{"compound": "tetragonal GaAl₃Pt₄Ti₄Li₄", "space_group": "I4mm", "method": "DFT (PBEsol)", "N(E) within ~0.4 eV of E_F [states/eV per atom]": 0.502}
{"compound": "tetragonal Ni₂HfSi₂", "space_group": "I4/mmm", "system": "Au dopant on a Hf site, 1 out of 5", "method": "DFT (PBEsol)", "N(E) within ~0.4 eV of E_F [states/eV per atom]": 0.527}
{"compound": "cubic CoMn₂Sb", "space_group": "F-43m", "method": "DFT (PBEsol)", "N(E) within ~0.4 eV of E_F [states/eV per atom]": 0.802, "spin polarization near the Fermi level [%]": 73.45, "maximum spin magnetic moment on a single atom [μB]": 2.949}
{"compound": "tetragonal Co₂Ir₂ZrHfSc₂", "space_group": "P-4m2", "method": "DFT (PBEsol)", "N(E) within ~0.4 eV of E_F [states/eV per atom]": 0.757, "formation energy referenced to the F-43m phases of ScHfIrCo and ScZrIrCo [meV atom⁻¹]": 0.077}
{"compound": "tetragonal Al₃GaZn₄La₂", "space_group": "P-4m2", "system": "neutral La vacancy, 30-atom host supercell", "method": "hybrid DFT (HSE06)", "N(E) within ~0.4 eV of E_F [states/eV per atom]": 0.288}
{"compound": "GeSi5C5Sn", "space_group": "Pm", "system": "P substituting for Sn, 1 in 4", "method": "DFT (PBEsol)", "N(E) within ~0.4 eV of E_F [states/eV per atom]": 0.113}
{"compound": "tetragonal Zn₂Sr₃Ba", "space_group": "P4mm", "system": "Zr dopant on a Sr site (13-fold site), 1 out of 12", "method": "r2SCAN+SOC", "N(E) within ~0.4 eV of E_F [states/eV per atom]": 0.816}
{"compound": "orthorhombic ZnMg₄Sr", "space_group": "Pmma", "system": "Cd dopant on a Mg site (next to 6 Mg, 4 Sr and 2 Zn), 1 out of 16", "method": "DFT (PBEsol)", "N(E) within ~0.4 eV of E_F [states/eV per atom]": 0.487}
{"compound": "corundum-type V2O3", "space_group": "R-3c", "system": "Li substituting for V, 1 in 16", "method": "DFT (r2SCAN)", "N(E) within ~0.4 eV of E_F [states/eV per atom]": 0.429, "spin polarization near the Fermi level [%]": 99.36, "total spin moment m_s of the cell [μB]": 28, "maximum spin magnetic moment on a single atom [μB]": 1.661}
{"compound": "tetragonal Rh₁₅CuNb₁₆", "space_group": "I4/mmm", "method": "rev-vdW-DF2", "N(E) within ~0.4 eV of E_F [states/eV per atom]": 0.861}
{"compound": "monoclinic CuAg₄", "space_group": "C2/m", "method": "DFT-LDA", "N(E) within ~0.4 eV of E_F [states/eV per atom]": 0.273}
{"compound": "orthorhombic Cu₁₃Pd₃", "space_group": "Amm2", "system": "neutral Pd-on-Cu antisite defect (site 3 of 7), 32-atom host supercell", "method": "DFT (r2SCAN)", "N(E) within ~0.4 eV of E_F [states/eV per atom]": 0.307}
{"compound": "cubic GaPdY₂", "space_group": "Fm-3m", "system": "La dopant on an Y site, 1 out of 16", "method": "DFT (PBEsol)", "N(E) within ~0.4 eV of E_F [states/eV per atom]": 0.699}
{"compound": "rhombohedral In₃Ca₄", "space_group": "R-3", "method": "r2SCAN+D3(BJ)", "N(E) within ~0.4 eV of E_F [states/eV per atom]": 0.470}
{"compound": "monoclinic V₃WTa₂C₆", "space_group": "C2/m", "system": "neutral vanadium vacancy (site 1 of 2), 24-atom host supercell", "method": "DFT (PBEsol)", "N(E) within ~0.4 eV of E_F [states/eV per atom]": 0.429}
{"compound": "Y8Sb3PTe4", "space_group": "R-3m", "system": "Bi substituting for Sb, 1 in 6", "method": "BEEF-vdW", "N(E) within ~0.4 eV of E_F [states/eV per atom]": 0.416}